Calculated properties

Crystal & Space group & System & Method & Remark & Surface energy [J m⁻²] \\
\hline
monoclinic BiNaO$_{2}$ & C2/c, No. 15 & (001)-oriented surface, 9.6-Å-thick slab & revPBE & - & 0.28 \\
rhombohedral GeSSeSn & R3m, No. 160 & (11$\bar{2}$0)-oriented surface, 6.0-Å-thick slab & PET-OMat-S (machine-learned potential) & - & 0.33 \\
orthorhombic Au$_{3}$In & Pmmn, No. 59 & (001)-oriented surface, 10.3-Å-thick slab & DFT (PBE) & doubtful: it includes the strain energy of another functional's geometry & 0.46 \\
orthorhombic CdMg$_{2}$O$_{3}$ & Immm, No. 71 & (010)-oriented surface, 8.9-Å-thick slab & MACE-MPA-0 (machine-learned potential) & - & 0.55 \\
MgCd2Zn2Te5 & Imm2 & (010) surface, 8.9 Å film & SevenNet-l3i5 (machine-learned potential) & - & 0.20 \\
TiCu & Pnma & (100) surface, 10.4 Å film & r2SCAN meta-GGA & doubtful: it includes the strain energy of another functional's geometry & 1.88 \\
trigonal barium disilicide & - & (11$\bar{2}$0)-oriented surface, 10.2-Å-thick slab & DFT (PBE) & - & 0.45 \\
monoclinic GeNi$_{2}$Si & P2$_{1}$, No. 4 & (001)-oriented surface, 4.6-Å-thick slab & DFT-LDA & - & 0.94 \\
TiSe & Pnma & (001) surface, 6.3 Å film & PET-MAD-S 1.6 (machine-learned potential) & - & 0.65 \\
orthorhombic Ga$_{2}$S$_{2}$Se & Imm2, No. 44 & (100)-oriented surface, 5.6-Å-thick slab & DFT-LDA & doubtful: it includes the strain energy of another functional's geometry & 0.58 \\
Zn5S3SeTe & Imm2 & (100) surface, 3.9 Å film & DFT-LDA & doubtful: it includes the strain energy of another functional's geometry & 0.46 \\
trigonal As$_{2}$CaCd$_{2}$ & P$\bar{3}$m1, No. 164 & (11$\bar{2}$0)-oriented surface, 8.9-Å-thick slab & DFT (PBE) & - & 0.59 \\
trigonal AgGaSeTe & P3m1, No. 156 & (11$\bar{2}$0)-oriented surface, 3.8-Å-thick slab & DFT (PBE) & doubtful: the cells may differ in a second way, such as a distortion that only some of them made, so their differences needn't come from the stated change & -0.20 \\
orthorhombic CdMgO$_{4}$Zn$_{2}$ & Amm2, No. 38 & (010)-oriented surface, 4.0-Å-thick slab & DFT-LDA & doubtful: it includes the strain energy of another functional's geometry & 2.83 \\
monoclinic Cl$_{3}$I$_{2}$Na$_{5}$ & C2/m, No. 12 & (100)-oriented surface, 6.1-Å-thick slab & PW91 & - & 0.37 \\
trigonal AlAs$_{3}$Ga$_{2}$ & P3m1, No. 156 & (11$\bar{2}$0)-oriented surface, 8.0-Å-thick slab & r2SCAN meta-GGA & - & 0.76 \\